Simulation summary

With DFT (PBE), we obtain for InGaAlN3 (space group P3m1) (-0.75% biaxial strain in the (0001) plane) an electron effective mass of 0.13 electron masses. With PBE+D3(BJ), we obtain for LiCd5O3F5 (space group R3m) (remark: doubtful: it includes the strain energy of another functional's geometry) a formation energy of -1.73 eV per atom. Calculations on PbFCl-type BaFCl (at 3 GPa) with DFT (PBE) yield a hole mass (harmonic mean over directions) of 1.494 m_e. With LAK, we obtain for Tl2InI3 (space group Cmmm) (at 1.5 GPa) a hole mass (harmonic mean over directions) of 0.343 m_e. Calculations on HfZr3Au6In6 (space group I-42m) (-2.4% biaxial strain in the (001) plane, other dimensions held) with DFT (PBE) yield a density of states within about 0.4 eV of the Fermi level of 0.621 states/eV per atom and a mean in-plane stress, positive in tension of -6.574 GPa. With PET-MAD-S 1.6 (machine-learned potential), we obtain for normal spinel Mg2TiO4 (space group Fd-3m) a volume of 10.5 Å³ per atom. Calculations on SnSi2Ge3 (space group P3m1) (-2% uniaxial strain along [0001]) with DFT (PBEsol) yield a volume of 23.4 Å³ per atom. With SevenNet-0 (machine-learned potential), we obtain for TiSiO4 (space group F-43m) (started as F-43m) a formation energy of -2.96 eV per atom. Calculations on Cd4Zn2SeS5 (space group P3m1) with DFT (PBEsol) yield a formation energy of -0.66 eV per atom. With SevenNet-0+D3(BJ) (machine-learned potential), we obtain for Sn3SSe5 (space group P3m1) (-2% biaxial strain in the (0001) plane) a volume of 23.9 Å³ per atom. Calculations on Mg4GeSnO8 (space group P2/m) (on the lattice of Mg4HfSnO8) with DFT (PBEsol) yield a lowest optical phonon at the zone centre (negative if imaginary) of 97.06 cm⁻¹, a mean electronic relative permittivity of 3.677 and a long-wavelength refractive index (mean over directions) of 1.918. With DFT (r2SCAN), we obtain for PtFeRu2O6 (space group Cmmm) a magnetic moment of 0.00 μB per atom.